Pd₂PbSn₃ intermetallic [Fmm2]; r²SCAN; net spin moment: 0.0 μB per atom
lithium copper rhenium oxide LiCuRe₂O₈ [F4̄3m]; r²SCAN; density: 5.91 g/cc; E_compound − E_competing phases: 51 meV/atom; cohesive energy (E_coh): 5.27 eV per atom